compound & case & method & remark & O K-edge onset energy (σ = 0.25 Mb) [eV] & O K-edge XAS centroid (528–548 eV) [eV] & O K-edge XAS peak position (1st of 3 peaks) [eV] & position of the 2nd of 3 oxygen K-edge absorption peaks [eV] & O K-edge XAS peak energy E$_{peak}$ (3rd of 3) [eV] \\
\hline
low-density amorphous structure of InGaZnO$_4$ at 4.75 grams per cubic centimetre & O atom (neighbours Zn at 1.84 Å (which has 3 O), Zn at 1.90 Å (4 O), In at 2.07 Å (6 O)), sample 3, generated by quenching, no defect introduced, smeared by 1 eV, energy axis anchored to the peak position measured for ZnO & r2SCAN with a full core hole & such values missed their lab check; a learned potential made the glass & 531.69 & 538.57 & 533.5 & 538.0 & 541.7 \\